First-principles data

compound  space group  functional  theoretical minimum vertical band gap [eV]
tetragonal SiZr3O8  P-4m2, no. 115  HSE06 hybrid DFT  3.221